Calculated properties

crystal; space group; theory; result
cesium thallium titanium oxide (CsTlTiO₃); Cmcm, no. 63; hybrid DFT (HSE06); "calculated direct gap E_g^dir 4.45 eV; calculated band gap including spin-orbit coupling 3.97 eV; calculated E_g^dir (with SOC) 4.33 eV"
C₁₄H₁₅N₃O₃; P1̄, no. 2; hybrid DFT (HSE06); "calculated direct gap E_g^dir 3.12 eV; calculated band gap including spin-orbit coupling 3.12 eV"